crystal & system & functional & remark & result \\
\hline
amorphous HfO$_2$ with 6.7 OH/nm² & reaction OctSH → C8H17S* + H* (by S-H scission; OctSH = 1-octanethiol), surface cell area 2.39 nm², p = 10 Pa & transition-state theory on optB88-vdW//r2SCAN+rVV10 & r2SCAN+rVV10 missed its lab check on sticking probabilities; one patch of a glass that a learned potential made; the product can fall back, so it assumes a further step that takes 1 s; the product is barely a minimum; with estimated vibrations & log10 of the site-normalised net rate (s⁻¹) at 150 °C, parallel reactions not considered -5.3; log10 of the site-normalised net rate (s⁻¹) at 250 °C, parallel reactions not considered -4.8; log10 of the site-normalised net rate (s⁻¹) at 350 °C, parallel reactions not considered -6.5; log10 of the site-normalised net rate (s⁻¹) at 450 °C, parallel reactions not considered -7.8 \\
bare TiN(100) & reaction [C4H9S]* + MoO2Br2 → Br* + [C4H9S]MoO2Br* at a full inhibitor layer of butanethiol (bound by BuSH → C4H9S* + ½ H2; 5.6 per nm²), less one molecule per cell,, 1.78 nm² cell, gas at 10 Pa & transition-state theory on r2SCAN+rVV10 & not checked against measurements; a higher saddle may lie on the way; from a constrained structure, not a true saddle; in the adsorbed product the ligand only bridges to the surface; its electronic state is in doubt; other bonds change too; the product can fall back, so it assumes a further step that takes 1 s; the reference layer relaxed to a lower form; the top is only an upper limit; the top may be a constrained point on the way into the layer; the top of the way in, as none of the reaction's own was located; with estimated vibrations & log10 of the site-normalised net rate (s⁻¹) at 250 °C, parallel reactions not considered -0.3; log10 of the site-normalised net rate (s⁻¹) at 400 °C, parallel reactions not considered -0.7 \\
amorphous SiO2 with 4.1 OH per nm² & reaction O-H* + TiBr4 → O-TiBr3* + HBr at a full inhibitor layer of (dimethylamino)trimethylsilane (bound by SiMe3(NMe2) + H* → SiC3H9* + C2H7N; 2.8 per nm²), less one molecule per cell,, 1.45 nm² cell, gas at 10 Pa & transition-state theory on rev-vdW-DF2//r2SCAN+rVV10 & not checked against measurements; one patch of a glass that a learned potential made; the slab has a lower form; with estimated vibrations & log10 of the site-normalised net rate (s⁻¹) at 250 °C, parallel reactions not considered -3.7; log10 of the site-normalised net rate (s⁻¹) at 400 °C, parallel reactions not considered -2.9; log10 of the site-normalised net rate (s⁻¹) at 550 °C, parallel reactions not considered -2.4 \\
bare Cu(111) & reaction Ru(chd)(CO)3 → Ru(CO)3* + chd* (Ru(chd)(CO)3 = tricarbonyl(1,3-cyclohexadiene)ruthenium) at a full inhibitor layer of pyridine (bound by pyridine → C5H4N* + ½ H2; 4.7 per nm²), 1.48 nm² cell, gas at 10 Pa & transition-state theory on r2SCAN+rVV10 & not checked against measurements; a surface atom is drawn up, over an unknown barrier; from a constrained structure, not a true saddle; the final products' energy is unknown; with estimated vibrations & log10 of the site-normalised net rate (s⁻¹) at 150 °C, parallel reactions not considered -39.0; log10 of the site-normalised net rate (s⁻¹) at 250 °C, parallel reactions not considered -31.6; log10 of the site-normalised net rate (s⁻¹) at 350 °C, parallel reactions not considered -26.5 \\
W(110) (clean surface) & reaction MoO2Cl2 → MoO2Cl2* (between the inhibitors) at a full inhibitor layer of ethanol (bound by EtOH → C2H5O* + ½ H2; 6.7 per nm²), less one molecule per cell,, surface cell area 1.48 nm², p = 10 Pa & transition-state theory on rev-vdW-DF2//r2SCAN+rVV10 & not checked against measurements; from a constrained structure, not a true saddle; other bonds change too; the adsorbed precursor is ionized, so this holds only at about one per cell; the inhibitors move aside, over an unknown barrier; the reference layer relaxed to a lower form; the top may be a constrained point on the way into the layer; with estimated vibrations & log10 of the site-normalised net rate (s⁻¹) at 250 °C, parallel reactions not considered -0.5; log10 of the site-normalised net rate (s⁻¹) at 400 °C, parallel reactions not considered -0.5; log10 of the site-normalised net rate (s⁻¹) at 550 °C, parallel reactions not considered -0.5 \\
Ru(0001) (clean surface) & reaction C3H8N* + H2O → NMe3 + OH* at a full inhibitor layer of trimethylamine (bound by NMe3 → C3H8N* + ½ H2; 3.2 per nm²), surface cell area 1.57 nm², p = 10 Pa & transition-state theory on optB88-vdW//r2SCAN+rVV10 & r2SCAN+rVV10 missed its lab check on layers' densities and losses; includes a rearrangement of the surface; the loss may only thin the layer & log10 of the site-normalised net rate (s⁻¹) at 150 °C, parallel reactions not considered -3.2; log10 of the site-normalised net rate (s⁻¹) at 250 °C, parallel reactions not considered -2.3; log10 of the site-normalised net rate (s⁻¹) at 350 °C, parallel reactions not considered -1.7; log10 of the site-normalised net rate (s⁻¹) at 450 °C, parallel reactions not considered -1.2 \\
wz-CoO(0001) with 5.7 bridging OH nm⁻², as a model of the native oxide on cobalt & reaction C6H11* + H2O → C6H12O + H* at a full inhibitor layer of 3-hexyne (bound by hexyne + H* → C6H11*; 2.8 per nm²), surface cell area 1.40 nm², p = 10 Pa & transition-state theory on r2SCAN+rVV10 & this method missed its lab check on layers' densities and losses; a higher saddle may lie on the way; a lower path may exist; includes a rearrangement of the surface; with estimated vibrations & log10 of the site-normalised net rate (s⁻¹) at 150 °C, parallel reactions not considered -14.2; log10 of the site-normalised net rate (s⁻¹) at 250 °C, parallel reactions not considered -11.3; log10 of the site-normalised net rate (s⁻¹) at 350 °C, parallel reactions not considered -9.4; log10 of the site-normalised net rate (s⁻¹) at 450 °C, parallel reactions not considered -8.0 \\